{"formula": "Ti₂AlO₅", "sg": "Cmcm", "xc": "r2SCAN", "formation energy from the elements [eV/atom]": -3.25}
{"formula": "K₂CdGeSe₂S₂", "sg": "C2", "xc": "SCAN", "remark": "doubtful: it includes the strain energy of another functional's geometry", "formation energy from the elements [eV/atom]": -0.98}
{"formula": "Cs₂PdSe₂", "sg": "Pbam", "xc": "MACE-MPA-0 (machine-learned potential)", "formation energy from the elements [eV/atom]": -0.89}
{"formula": "CaCuF₅", "sg": "C2/c", "xc": "HSE06", "remark": "not the ground state", "formation energy from the elements [eV/atom]": -2.60}